[PET-OMat-S (machine-learned potential)] IrPt4Ag3 [P3m1]: bulk modulus K = 172 GPa